Calculated properties

Formula, System, Theory, Remark, Work of adhesion of the interface between the lower Ir and the TiN layer [J/m2]
fcc-Ir(111)/rs-TiN(001)/fcc-Ir(111) with a 2-atomic-layer TiN film, "stack listed bottom to top, 16:11:16 surface unit cells, maximum strain 2.4%, twist between close-packed rows of successive crystals 4° then 4°, leads twinned", DFT-r2SCAN, this method missed its lab check; an idealized interface, 1.82